Calculated properties

Crystal; Symmetry; System; Functional; Result
PdAu3(110) surface; I4/mmm, tetragonal; -; RPBE; surface energy 0.8 J/m²
Ti3O4(100) surface; I4/mmm, tetragonal; -; DFT-PBEsol; surface energy 1.0 J/m²
TlBSe3; Cc; (110) surface; DFT (r2SCAN); surface energy 0.1 J/m²
Ca5Ir3O12; P-62m, hexagonal; -; r²SCAN, for its lowest face; "surface energy 0.97 J/m²; work function 5.16 eV"